Computed values

* La at the Σ5 symmetric tilt grain boundary with [001] tilt axis and (310) GB plane in bcc Mo, one solute atom per 0.78 nm²: RPBE (remark: the same calculation in r2SCAN missed its lab check) min E<sub>seg</sub> vs. substitutional solute in bulk Mo (E<sub>seg</sub> < 0: segregation favored) -1.63 eV